compound	method	remark	result
KHoS2(0001)/ZnSe(111)B interface, coincidence cell 3	r2SCAN+rVV10	-	work of separation (WoS) 1.01 J m⁻²; closest atomic contact across the interface 2.15 angstrom; potential step due to the interface dipole -4.40 eV
LiF(100)/LiCoO2(0001) interface, coincidence cell 2	r2SCAN+rVV10	-	work of separation (WoS) 0.714 J m⁻²; closest atomic contact across the interface 1.80 angstrom; potential step due to the interface dipole 1.61 eV
Mg2Ge(110)/Sb2S3(100) interface, coincidence cell 2	r2SCAN+rVV10	-	work of separation (WoS) 0.794 J m⁻²; closest atomic contact across the interface 2.33 angstrom; potential step due to the interface dipole -0.753 eV
Ti(10-10)/DyH2(111) interface	r2SCAN+rVV10	-	work of separation (WoS) 2.30 J m⁻²; closest atomic contact across the interface 1.90 angstrom; Φ(Ti) − Φ(DyH2) 0.878 eV
AuSn(10-10)/YCuS2(100) interface	r2SCAN+rVV10	this method failed a lab check: work of separation	work of separation (WoS) 0.564 J m⁻²
LaPt2(100)/Fe(100) interface	r2SCAN+rVV10	-	work of separation (WoS) 3.50 J m⁻²; closest atomic contact across the interface 2.57 angstrom; Φ(LaPt2) − Φ(Fe) 0.193 eV
P21/c HfO2(111) on P31c Ge3N4(10-10)	r2SCAN+rVV10	-	work of separation (WoS) 1.57 J m⁻²; closest atomic contact across the interface 1.75 angstrom; potential step due to the interface dipole -0.430 eV
TbMg(100)/ZrSi(010) interface	r2SCAN+rVV10	-	work of separation (WoS) 2.38 J m⁻²; closest atomic contact across the interface 3.01 angstrom; Φ(TbMg) − Φ(ZrSi) -1.67 eV